Calculated properties

| Crystal | Space group | System | Functional | Remark | Formation enthalpy [eV] |
|---|---|---|---|---|---|
| Cd7SnS2Se6 | Cm | neutral Se vacancy (site 6 of 6), 32-atom cell, from the pure elements | vdW-DF-cx | doubtful: it includes the strain energy of another functional's geometry | 2.60 |